First-principles data

[MACE-MPA-0 (machine-learned potential)] Ta₂Se₃ (110) (No. 11), 5.9-Å-thick slab: surface energy per unit area = 0.32 J/m²
[r2SCAN] PdCuZn₂ (No. 225), neutral Pd-on-Zn antisite defect (Pd_Zn), simulation box of 32 atoms: average outward movement of the atoms coordinating the defect site = 0.075 angstrom, largest host-atom relaxation distance = 0.111 angstrom
[HSE06] LaNi4In6 (I-42m), (001) surface, 4.7 Å film: calculated electronic band gap = 0.00 eV
[PET-OMat-S (machine-learned potential)] W₆PtAl (No. 200): volume = 15.9 Å³ per atom
[HSE06] lead iron tantalate (No. 38), neutral Pb vacancy defect (Vac_Pb), simulation box of 30 atoms (remark: not the ground state): calculated max. energy gap near EF = 0.970 eV, calculated energy gap between occupied and unoccupied states = 0.970 eV, cell spin magnetic moment = 13 μB, largest on-site spin moment = 4.104 μB
[HSE12+SOC] ScZr₂In₃ (100) (No. 65), 6.6-Å-thick slab (remark: doubtful: it includes the strain energy of another functional's geometry): surface energy per unit area = 1.33 J/m²
[HSE06] IrRhAl₂ (110) (No. 225), 4.2-Å-thick slab: calculated electronic band gap = 0.00 eV
[PBEsol] Rb₂VAs₂ (No. 72), Cr atom occupying a vanadium lattice site (Cr_V), 1 of 6 replaced (remark: doubtful: it relaxed to a cell whose proportions differ from the given one's by over 8%): cell spin magnetic moment = 7 μB, largest on-site spin moment = 2.092 μB
[HSE06] La₂MnNiO₆ (No. 14): enthalpy of formation = -2.69 eV per atom
[HSE06] Pt₄Ag₅ (100) (No. 139), 8.5-Å-thick slab: electronic density of states near the Fermi level (within about 0.2 eV) = 0.308 states/eV per atom
[r²SCAN+D3(BJ)] In₅Ga₃Se₅S₃ (No. 156), neutral In vacancy defect (Vac_In) (site 4 of 5), vs. pure elements, 48 atoms/cell: defect formation energy = 3.92 eV
[PBEsol] PuPt2 (Fd-3m), neutral Pu vacancy, 24-atom cell: average outward movement of the atoms coordinating the defect site = -0.029 angstrom, largest host-atom relaxation distance = 0.211 angstrom